First-principles data

DFT-r2SCAN run on BeBaGeO4 (Cm) finished: calculated E_g (direct) = 4.714 eV
DFT-HSE06 run on Al2GaPAs2 (Imm2) finished: calculated E_g (direct) = 2.439 eV